non-crystalline InGaZnO$_4$ formed by cooling at 270 kelvin per picosecond, O atom (bonded to 2 Ga and 1 Zn; 3.89 Å from the defect) at an O vacancy holding two H (charge 0; as two H on metals; the missing O was bonded to 2 In, 1 Ga and 1 Zn; nearest metals Ga at 1.8 Å, In at 2.2 Å, In at 2.3 Å, Zn at 2.3 Å and In at 3.6 Å) by LAK on r2SCAN geometries (remark: such values missed their lab check; a learned potential made the glass) → ¹⁷O quadrupolar coupling constant C_Q 5.27 MHz